- tetragonal In3NP2 (I-4m2), oxygen substitutional on phosphorus (O_P), substituted fraction x = 1/10: DFT-LDA (remark: doubtful: it includes the strain energy of another functional's geometry) substitutional energy -2.26 eV
- SrV3O7 (Pmmn), Sn substituting for V (10-fold site), 1 in 12: MGGAC total spin moment per cell 11 μB, max. atomic spin moment ms 1.042 μB